Calculated properties

Formula; Symmetry; Method; Remark; DOS within ~0.2 eV of E_F [states/eV per atom]; Mean Fermi speed [10⁵ m/s]
CaYSn₂; P4/mmm, No. 123; HSE; doubtful: the k-mesh, or the interpolation on it, may be too coarse; 0.489; 7.434